Compound; Symmetry; Case; Functional; Remark; Result
monoclinic HfO2; P2_1/c, monoclinic; Si_Hf–H_i, net spin 0 μB at charge +1 and 1 μB at charge 0; DD-r2SCAN; "one charge is never the lowest (negative U); one vibration describes it poorly; other motions may carry the capture; the host also self-traps holes; from an extrapolated curve; such barriers missed their lab check, and real ones can be far lower"; Marcus activation energy for hole capture by the defect in charge state 0 0.39 eV
zinc-blende GaAs; F-43m; S on As's site next to interstitial H, net spin 0 μB at charge +2 and 1 μB at charge +1, in a metastable form at charge +1; HSE06; "one charge is never the lowest (negative U); the pair isn't bound at some charges"; "offset ΔQ of the potential energy curve minima for charge states +2 and +1 3.04 amu^½ Å; maximum ionic displacement between the +2 and +1 charge states 0.23 angstrom"
alpha-SnO; P4/nmm; interstitial Mn; DD-RSH-CAM; this charge state isn't settled; "shortest Mn–O bond length, q = +2 2.16 angstrom; shortest Mn–O bond length, q = 0 2.05 angstrom"
clean C54-TiSi2(001) slab; -; "surface Ti atom (bonded to 8 Si, and to Se of the adsorbate; level with the adsorbate-free surface's top heavy atom) beside intact adsorbed H2Se, coverage 0.64 per nm²"; r2SCAN+rVV10; "the thin slab distorts; the surface is metastable, as it has a lower form; at best metastable, as a reacted form is lower"; "smallest bond length d(Ti–Si) 2.55 angstrom; longest Ti-Si bond distance 2.89 angstrom; length of the Ti-Se bond to the adsorbed species 2.72 angstrom"
amorphous In-Ga-Zn oxide (In:Ga:Zn = 1:2:1); -; "Zn atom (bonded to 4 O; 2.83 Å from the defect) at interstitial H (charge -1; as a hydroxyl; nearest metals Zn at 2.3 Å, Zn at 2.4 Å, Ga at 2.6 Å, Zn at 2.8 Å and Ga at 3.1 Å)"; HSE06 on r2SCAN geometries; "such values missed their lab check; a learned potential made the glass; metals trap two of the electrons, and in HSE06 such forms are almost never as stable as charge +1"; nuclear quadrupole coupling constant C_Q of ⁶⁷Zn 20.7 MHz
α-cristobalite SiO2(101) at a hydroxyl coverage of 4.9 nm⁻² (one OH per silanol Si); -; "reaction O-AlMe2* + H2O2 → O-AlMe(OOH)* + CH4 (co-reactant's ligand exchange; following O-H* + AlMe3 → O-AlMe2* + CH4; the grafted Al is bonded to one O and one OH of the surface), 1.63 nm² cell"; r2SCAN+rVV10; -; "length of the new aluminum–oxygen bond in the reaction product 1.79 angstrom; length of the new hydrogen–oxygen bond in the reaction product 0.98 angstrom"
a-InGaZnO4 (low density, 5.24 g/cc); -; "O atom (bonded to 1 In, 1 Ga and 1 Zn; 2.97 Å from the defect) at an O vacancy holding two H (charge 0; as two H on metals; the missing O was bonded to 1 In, 1 Ga and 1 Zn; nearest metals Ga at 1.7 Å, Zn at 2.0 Å, In at 2.6 Å, Zn at 3.0 Å and In at 3.6 Å)"; LAK on r2SCAN geometries; "such values missed their lab check; a learned potential made the glass; includes a lasting rearrangement of the glass"; NQCC C_Q for ¹⁷O 4.33 MHz
rock-salt MgO; -; point defect Ag_Mg, net spin 1 μB at charge 0 and 0 μB at charge -1; DD-r2SCAN; such barriers missed their lab check, and real ones can be far lower; "classical thermal barrier for electron capture from the 1D configuration-coordinate model, starting charge state 0 1.98 eV; nonradiative electron capture barrier in the Marcus approximation, charge state 0 before capture 2.31 eV; Marcus activation energy for hole capture by the defect in charge state -1 0.91 eV"
diamond cubic Si; -; Zn_Si–Cr_i, net spin 3 μB at charge +1 and 4 μB at charge 0; HISS + one-dimensional multiphonon theory with HSE06 coupling; "other routes probably dominate; depends on where the coupling is taken; such values missed their lab check badly, and real capture can be far faster"; direct nonradiative multiphonon hole capture cross section at room temperature, initial charge state 0 2e-19 cm²
α-Al2O3; -; point defect Nb_Al, charge +1, spin 1/2, about C1 symmetry, nucleus: O with 3 Al at 1.84 to 2.01 Å and 1 Nb at 1.99 Å, 1.99 Å from the atom with the most spin; DD-PBE0 on HSE06 geometries; -; "Fermi contact hyperfine coupling a_iso of ¹⁷O -1.33 MHz; ¹⁷O anisotropic HFCC A_aniso (A∥ = A_iso + 2A_aniso) -7.36 MHz; ¹⁷O quadrupole coupling constant 1.78 MHz; Voronoi atomic spin population ρ 0.059 electrons"
the first intermediate in the aqueous cleavage of the Si-Si bond of SiF3-SiF3 (a cluster model of silicon) by HF; -; "3 further explicit waters, etchant at 1 mol/L, associative path; at this point: adduct"; B3LYP-D4/C-PCM; -; silicon–silicon separation along the bond to the leaving group 2.332 angstrom
monoclinic ZrO2; P21/c; Cl on O's site next to a vacancy of O, charge 0, spin 1/2, on the O site with 3 Zr at a mean 2.09 Å and the O site with 3 Zr at a mean 2.09 Å, about C1 symmetry, nucleus: Zr with 6 O at 2.03 to 2.32 Å and 1 Cl at 2.47 Å, 4.59 Å from the atom with the most spin; PBEsol on HSE06 geometries; not checked against measurements; C_Q(⁹¹Zr) -30.2 MHz
Ge(100)-(2×1):OH,H with one OH and one H per dimer and the OH groups aligned along one side of the row; -; "reaction O-H* + Si2Cl6 → O-Si(SiCl3)Cl2* + HCl (first ligand exchange; SiCl3 = trichlorosilyl), 1.28 nm² cell"; RPBE//r2SCAN+rVV10; not checked against measurements; "adsorption energy before reaction (negative if bound) 0.74 eV; overall reaction energy, from separated reactants to separated products 0.19 eV; E_rxn with the gaseous product still adsorbed, relative to the separated reactants 0.48 eV; desorption energy E_des (gaseous product) -0.28 eV"
Si2Cl6 adsorbed on monolayer WS2 (freestanding); -; coverage 0.72 per nm², intact; r2SCAN+rVV10; not checked against measurements; electronic adsorption energy ΔE_ads, exothermic negative -0.47 eV
ScAl; Pm-3m; Ta migration by the vacancy mechanism, on Al's site, paired with a vacancy of Al; r2SCAN; not checked against measurements; binding energy of the solute–vacancy pair (positive values mean binding) -0.14 eV
amorphous Ga-Zn-O with Ga:Zn = 1:1; -; "Zn atom (bonded to 4 O; 2.50 Å from the defect) at interstitial H (charge -1; as a hydroxyl; nearest metals Zn at 2.4 Å, Zn at 2.5 Å, Ga at 2.6 Å, Ga at 2.8 Å and Zn at 3.0 Å)"; r2SCAN; "such values missed their lab check; a learned potential made the glass; metals trap two of the electrons; includes a lasting rearrangement of the glass"; "nuclear quadrupole coupling constant C_Q of ⁶⁷Zn 33.9 MHz; electric field gradient asymmetry parameter 0.55"